Calculations on a substitutional molybdenum impurity at the indium site (Mo(In)) in indium(III) phosphide with DD-RSH-CAM yield a distance from the Mo atom to its nearest neighbour, P (charge +1) of 2.39 Å, a displacement of the Mo atom from the lattice site (charge +1) of 0.06 Å, a distance from the Mo atom to its nearest neighbour, P (charge 0) of 2.42 Å and a displacement of the Mo atom from the lattice site (charge 0) of 0.06 Å.